HSE06 on r2SCAN geometries run on amorphous InGaZnO4 with a low mass density of 4.75 g cm⁻³, O atom (bonded to 2 In, 1 Ga and 1 Zn at 1.92 to 2.16 Å), pristine, quenched model 5 (remark: such values missed their lab check; a learned potential made the glass) finished: ¹⁷O NMR quadrupolar coupling parameter C_Q = -1.77 MHz